DFT results

Compound; Case; Method; Remark; Energy change on moving Ba out of the middle of the film, negative if favorable [eV per Ba]
isolated slab of 6 cation layers cleaved from bulk rutile TiO₂ (P42/mnm) along the (110) plane; 2×1 cell, bare, doped with 1 Ba for Ti and 1 O vacancy per 38 Å² cell, dopants in the outermost cation layer; one-shot HSE06 on r2SCAN+rVV10 orbitals and geometries; the same calculation in r2SCAN+rVV10 missed its lab check; -1.568